DFT results

At the HSEsol level, monoclinic LuTa<sub>3</sub>O<sub>9</sub> (lutetium tantalum oxide) (space group #11) shows a magnetic moment of 0.00 μB/atom.
At the DFT-r2SCAN level, epsilon-tantalum mononitride (space group #189) shows a magnetic moment of 0.00 μB/atom.
At the r²SCAN+rVV10 level, monoclinic RbHgI<sub>3</sub> (rubidium mercury iodide) (space group #14) shows a magnetic moment of 0.00 μB/atom.
At the DFT-HSE06 level, Ni2TiO4 (space group Fd-3m) (remark: the magnetic order is undecided) shows a magnetic moment of 0.57 μB/atom.
According to HSEsol, monoclinic YIn<sub>15</sub>Te<sub>8</sub>Se<sub>16</sub> (space group #8) has a magnetic moment of 0.00 μB/atom.
According to r²SCAN+rVV10, tetragonal barium phosphide (space group #122) has a magnetic moment of 0.00 μB/atom.
According to DFT-HSE06, monoclinic BaTi(AsO<sub>4</sub>)<sub>2</sub> (space group #12) has a magnetic moment of 0.00 μB/atom.
At the DFT-r2SCAN level, Zr3TiO8 (space group I-42m) shows a magnetic moment of 0.00 μB/atom.